DFT results

HSE06 run on InAl3P4 (space group P-43m), interstitial Pd, an ordered alloy (remark: a lower state may be missing; this method missed its lab check on levels) finished: PL band width W(300 K) for electron capture by the +1 state = 0.29 eV
PBEsol on r2SCAN geometries run on an extra Sn atom in porous organosilicate glass (SiCOH) with two methyl groups to three Si, mean over cells' lowest sites (remark: not checked against measurements; the glass is a bond-switching model) finished: charge-state transition level (+/2+) referenced to the VBM = 1.62 eV, charge-state transition level (0/+) referenced to the VBM = 2.57 eV
r2SCAN+rVV10 run on Si(110) surface with all other sites capped by H, band of the Si-H stretch of SiH bonded to three Si (the higher in wavenumber of 2 such; 3 modes per cell) at the reacting site after the step GaCl3(g) → GaCl2* + Cl* (at two bonded surface atoms (bare Si and bare Si)), lateral cell size 1.3 nm² (remark: the product may have lower forms) finished: mean bond distance of the stretching bonds = 1.490 Å, Cartesian IFC between the bonded atoms in the bond direction = 16.3 eV/Å²
r2SCAN run on Sc at the bcc-Mo Σ17 (530)[001] symmetric tilt grain boundary, solute at the most compressed Mo site of the GB, 1 atom per 0.87 nm² (remark: this method missed its lab check) finished: E_seg relative to a substitutional site in bulk Mo (negative if bound) = 0.35 eV
r2SCAN run on phosphorus occupying aluminum sites at a Σ7 (321)/[-111] symmetrical tilt boundary in RuAl with the CsCl structure, solute concentration per unit boundary area: 1.0 nm⁻² finished: nearest-neighbour P–Ru spacing (minimum) = 2.31 Å, nearest-neighbour P–Al spacing (minimum) = 2.71 Å, Bader charge qB of the P impurity = -0.30 e, increase in normal expansion over the pure, solute-free grain boundary = -0.03 Å
PBEsol run on α-cristobalite SiO2(101) with 4.9 single silanols per nm², band of the bend of CH bonded to two C and Hf (mixed with the C-C stretch of CH bonded to two C and Hf; the 3rd highest in wavenumber of 6 such; 4 modes per cell) at the reacting site after the step O-H* + HfCp2Me2 → O-Hf(C5H5)2Me* + CH4, 1.6 nm² cell (remark: not checked against measurements; the product may have lower forms) finished: IIR per cell (E ⊥ surface) = 11 km/mol
optB88-vdW//rev-vdW-DF2 run on the reaction CH3OH* → CH3O* + H* on Ru(10-15) precovered with 1.8 PhEt per nm², 1.69 nm² cell, PhEt: ethylbenzene (remark: the same calculation in rev-vdW-DF2 missed its lab check on clean surfaces' barriers; the clean surface's cell may differ in width) finished: TS energy shift, covered minus clean surface, gas-referenced = 0.26 eV
r2SCAN with a full core hole run on amorphous indium-gallium oxide (1:5 In:Ga), O atom (neighbours Ga at 1.86 Å (which has 5 O), Ga at 1.89 Å (3 O), In at 2.11 Å (5 O); 2.44 Å from the defect) at an O vacancy (charge 0; the missing O was bonded to 3 Ga; nearest metals Ga at 1.4 Å, Ga at 1.6 Å, Ga at 2.8 Å, Ga at 3.2 Å and Ga at 3.4 Å) (remark: such values missed their lab check; a learned potential made the glass) finished: O K-edge absorption onset shift relative to the same atom without the defect = 0.16 eV, O K-edge NEXAFS centroid shift referenced to the same atom without the defect = -0.19 eV
DD-r2SCAN run on zincite (zinc(II) oxide), Cu(Zn)-V(Zn), overall spin moment 3 μB when the defect charge is 0, 2 μB when it is -1 finished: charge-state transition level (−/0) referenced to the VBM = 1.27 eV, charge-state transition level (−/0) under the CBM = 2.08 eV
ωB97X-D3(BJ) run on gas-phase abstraction Ru(cymene)(chd) + OH → Ru(cyclo[CH2CHCHCHCHCH])(cymene) + H2O, chd: 1,3-cyclohexadiene, cymene: p-cymene finished: distance between the C and H atoms of the reacting bond in the first reactant = 1.11 Å, Mayer bond order (MBO) of the reactive C–H bond in the first reactant = 0.93, Hirshfeld charge of Ru in the first reactant = 0.32 e, Hirshfeld atomic charge of the carbon at the reaction centre in the first reactant = -0.08 e
HSE06 run on 4H-carborundum (space group P63mc), Be(Si)-Cl(C), lowest-energy structure taken separately for each charge (remark: its two charges lie on unlike sites or axes; not checked against measurements) finished: (+1/0) charge transition level above the VBM at -1.5% hydrostatic volume change = 2.572 eV, (+1/0) charge transition level above the VBM at +1.5% hydrostatic volume change = 2.514 eV, CTL (+1/0) referenced to the valence band edge, -2% in-plane biaxial strain on (001) = 2.525 eV, CTL (+1/0) referenced to the valence band edge, +2% in-plane biaxial strain on (001) = 2.359 eV, CTL (+1/0) from the valence band edge at -1% strain, [100] uniaxial loading, most favourable orientation = 2.477 eV, CTL (+1/0) from the valence band edge at +1% strain, [100] uniaxial loading, most favourable orientation = 2.482 eV
r2SCAN run on GaAlAs2 (P-4m2) with Si on 12.5% of the Ga sites (1.4×10²¹ cm⁻³), ordered alloy, periodic array of neutral dopants, at the undoped r2SCAN lattice, no spin-orbit coupling (remark: not checked against measurements) finished: energy of the zone-centre electron valley measured from the conduction-band edge, without doping = 0.074 eV, shift of the Γ-point conduction band valley relative to EC after doping = -0.024 eV, energy of the conduction-band valley at fractional position 0.94 along the Γ→M line relative to the conduction-band minimum, undoped host = 0.303 eV, doped-minus-undoped energy of the conduction valley at 0.94 of the way from Γ to M relative to the conduction band edge = 0.045 eV
r2SCAN on HSE06 geometries run on wurtzite aluminium nitride, S(N)-Zr(Al), charge -1, spin 1/2, about C1 symmetry, nucleus: Zr with 4 N at 2.13 to 2.50 Å and 1 S at 2.42 Å, part of the defect and with the most spin (remark: hardly checked against measurements for such a metal; the ground state is unsure; the orbital term is left out, and may be large; the isotropic part lacks core polarization; in a test radical the isotropic part was over 25% off the all-electron value) finished: ⁹¹Zr anisotropic hyperfine coupling constant b (A∥ = a + 2b) = 10.1 MHz
r2SCAN+rVV10 run on oxygen-deficient layered hexagonal ZnO (no buckling allowed) with Li at a cation fraction of 8.33% compensated by vacancies at 4.17% of the oxygen positions, zero pressure, one Zn44Li4O46 SQS (remark: not checked against measurements) finished: relative energy (wurtzite phase = 0) = 75.1 meV per formula unit
rev-vdW-DF2 run on cyclic C(CH3)(SiI3)CHCHCHCH adsorbed on the Si-terminated HfSi(210) surface (lattice parameters b < c < a) (remark: an adsorbate has partly split; some starts fell apart, so it may be short-lived) finished: ΔE_ZPE,ads = -0.03 eV, net charge of the adsorbed species by Bader analysis = -1.22 e, adsorbate-induced work function change, one adsorbate per 2.14 nm² = 0.08 eV, highest unscaled harmonic adsorbate frequency ω_max = 3137 cm-1
PBEsol ΔSCF on r2SCAN+rVV10 geometries run on GaAs(100)-(2×2), ending in As dimers with one H each, C atom (in C5H16NSi, which has no bond to the surface; bonded to 3 H and Si; C-Si 1.86 Å) of reacted SiMe3(NMe2) (turned into C5H16NSi (with H from the slab, with no bond to the surface)), 0.78 nm⁻² coverage (remark: not checked against measurements; other products may be lower) finished: binding-energy offset of the C 1s XPS peak from that of C bonded to 3 H and one Si in gas-phase N-(trimethylsilyl)dimethylamine = 1.05 eV